DFT results

At the PBEsol + non-self-consistent spin-orbit coupling on rescaled r2SCAN geometries level, a free-standing (112̄0) nanofilm (thickness 1.78 nm) of molybdenum phosphide (MoP) in #187 (d = 11 ML, current parallel to [11̄00], T = 300 K) (remark: not checked against measurements; functionals differ widely on its moments) shows a G_ball/W (ΔE_F = -0.2 eV) of 7.78 G₀/nm, a G_ball/W (ΔE_F = -0.1 eV) of 8.26 G₀/nm, a G_ball/W (ΔE_F = +0.1 eV) of 8.34 G₀/nm and a G_ball/W (ΔE_F = +0.2 eV) of 7.04 G₀/nm. At the HSE06 on r2SCAN+rVV10 geometries level, wz-ZnO with Ti and compensating vacancies on 2.08% and 2.08% of the cation lattice sites, respectively (σ = 0, Zn₄₆TiO₄₈ SQS (one configuration), homogeneous P reversal, wurtzite → h-BN-like → inverted wurtzite) (remark: not checked against measurements) shows a polarization reversal barrier of 111.2 meV per formula unit. At the RPBE//rev-vdW-DF2 level, SiH2N(C(CH3)(NCH3))(CH3) adsorbed on Sc/Si-terminated ScSi(010) (axes c < a < b) (remark: the same calculation in rev-vdW-DF2 missed its lab check; the program warned about an electronic state) shows a formation energy ΔE_f with respect to gaseous CH₄, NH₃, SiH₄ and H₂ of 4.44 eV. According to r2SCAN+rVV10, perovskite BaSnO3 ((001) film at 0% biaxial strain, space group Pm-3m) (remark: not checked against measurements) has a Sn effective coordination number of 6, a maximum deviation of tin from its ideal crystallographic position of 0.00 Å and a maximum deviation of oxygen from its ideal crystallographic position of 0.00 Å. At the harmonic transition-state theory on RPBE//rev-vdW-DF2 level, the reaction HCl* + O* → OH* + Cl* on Al-terminated θ-CuAl2(001) (remark: a lower minimum than the products' lies just after the saddle; no saddle, as the path falls straight to the products) shows a log10(k_rev/s⁻¹) at 300 °C, per site at unit coverages of 6.9. At the harmonic transition-state theory on rev-vdW-DF2 level, the surface reaction CCHCHCHC_ads → CHCHCHC_ads + C_ads at the Si-terminated (110) surface of Mo₃Si (remark: this method missed its lab check on barriers; the barrier may be too low, as DFT didn't follow the whole path) shows a log10(k_f/s⁻¹) at 200 °C of -2.7, a log10(k_f/s⁻¹) at 300 °C of 0.1, a log10(k_f/s⁻¹) at 400 °C of 2.0 and a log10(k_rev/s⁻¹) at 300 °C, per site at unit coverages of 6.1. At the RPBE//r2SCAN+rVV10 level, the reaction Zn* + 2 Cl* + CH4(g) → Zn vacancy + ZnCl(CH3)(g) + HCl(g) at a top Zn atom (originally bonded to 4 Cl) on δ-ZnCl2(100) (1.82 nm² cell) (remark: r2SCAN+rVV10 missed its lab check on which materials etch) shows an overall reaction energy per atom removed of 2.44 eV. According to r2SCAN, an O atom (bonded to 2 In and 1 Ga; 2.73 Å from the defect) at an O vacancy holding two H (charge 0; as two H on metals; the missing O was bonded to 1 In, 1 Ga and 1 Zn; nearest metals Ga at 1.7 Å, Zn at 1.8 Å, In at 2.7 Å, Zn at 2.8 Å and In at 3.5 Å) in InGaZnO₄ (amorphous, low density, 5.24 g/cm³) (remark: such values missed their lab check; a learned potential made the glass) has a ¹⁷O quadrupolar coupling constant C_Q of 4.51 MHz and a quadrupolar asymmetry of 0.54. According to PBEsol, polar orthorhombic ZrO₂ (space group 29) with cation-site Zn at 6.25% and compensating O vacancies on 3.12% of the O sublattice (zero pressure, one Zr₃₀Zn₂O₆₂ SQS) (remark: not checked against measurements) has a VRH bulk modulus of 192 GPa and a shear modulus G (VRH) of 84 GPa. According to detailed balance with unit sticking on r2SCAN+rVV10//rev-vdW-DF2, the Ta(N(CH₃)₂)5 adsorbate on the Al-terminated Al₃Ta(110) slab (remark: the same calculation in rev-vdW-DF2 missed its lab check on binding energies) has a log10 k_des (s⁻¹) at 200 °C of 9.7, a log10 k_des (s⁻¹) at 300 °C of 11.2 and a log10 k_des (s⁻¹) at 400 °C of 12.2. According to HSE06, a stack of monoclinic HfO2(010) between TiN(001) electrodes (interface 2) (remark: one small model of the interface; this method failed its lab check on electron barriers) has an energy separation of the Fermi level above the oxide valence band maximum of 4.63 eV. At the harmonic transition-state theory on RPBE//rev-vdW-DF2 level, the reaction SiHCl* → SiCl* + H* on Si-terminated ZrSi2(021) (axes c < a < b) (remark: the barrier may be too low, as DFT didn't follow the whole path) shows a log10(k_f/s⁻¹) at 200 °C of 11.6, a log10(k_f/s⁻¹) at 300 °C of 11.8, a log10(k_f/s⁻¹) at 400 °C of 11.9 and a log10(k_rev/s⁻¹) at 300 °C, per site at unit coverages of 6.3. According to ωB97M-V//ωB97X-D3(BJ), the gas-phase dissociation SiMe3(StBu)⁺ → SiMe2(StBu)⁺ + CH3 (remark: not checked against measurements) has an energy of dissociation at 0 K of 1.50 eV. At the RPBE//PBE0-D3(BJ) level, the gas-phase reaction Al(acac)Cl2 → AlCl2 + acac (acac: acetylacetonate) (remark: not checked against measurements) shows a ΔH_298K of reaction of 500.6 kJ/mol. According to ωB97X-D3(BJ), the homogeneous gas-phase protolytic reaction between SiHCl₃ and CH₃OH producing SiCl₃OCH₃ and H₂ has a change in entropy from reactants to products at 298 K and 1 bar of -38.5 J/(mol K) and a zero-point energy correction to the reaction enthalpy of -18.2 kJ/mol. At the ωB97M-V//ωB97X-D3(BJ) level, the gas-phase ion-pair formation e⁻ + Pt(CO)2(NCMe) → Pt(CO)(NCMe)⁻ + CO⁺ + e⁻ (NCMe: acetonitrile) (remark: not checked against measurements) shows a reaction threshold energy from thermochemistry at 0 K of 14.46 eV.